Crystal & System & Method & Remark & Mass-weighted structural difference ΔQ = (Σ m_i ΔR_i²)^½ between charge states +1 and 0 [amu^½ Å] & ΔR_max between charge states +1 and 0 [Å] \\
\hline
diamond cubic Si & Zn_Si–Cu_i pair, net magnetization 2 μB (q = +1), 1 μB (q = 0) & r²SCAN & the spin is unsure; one charge would lose its carrier to a band; depends on the cell's size & 0.84 & 0.06 \\